[r2SCAN ΔSCF on r2SCAN+rVV10 geometries] adsorbate-free Co (0001) facet, surface Co atom (bonded to 9 Co, and to O of the adsorbate; 0.1 Å above the adsorbate-free surface's top heavy atom; one of 3 alike) beside reacted MoO2Cl2 (split into ClMoO2 (on Co) and Cl (on Co)), adsorbed at an areal density of 1.19/nm² (remark: its lab check passed, but had no case like this; other products may be lower; about the mean of a spin-split line): Co 2p3/2 CLS relative to the substrate component = -0.15 eV, Co 2p3/2 XPS shift due to initial-state effects, measured from the substrate's own peak = -0.15 eV, screening component of the substrate-referenced cobalt 2p3/2 binding-energy shift = 0.00 eV
[r2SCAN ΔSCF on r2SCAN+rVV10 geometries] bare CoSi2(111), ending in a Si-Co-Si trilayer, surface Co atom (bonded to 7 Si, and to Se of the adsorbate; 0.5 Å below the adsorbate-free surface's top heavy atom) beside reacted H2Se (split into HSe (on Co and Si) and H (on Co)), coverage 0.91 per nm² (remark: its lab check passed, but had no case like this; other products may be lower): Co 2p3/2 CLS relative to the substrate component = -0.20 eV, Co 2p3/2 XPS shift due to initial-state effects, measured from the substrate's own peak = -0.05 eV, screening component of the substrate-referenced cobalt 2p3/2 binding-energy shift = -0.15 eV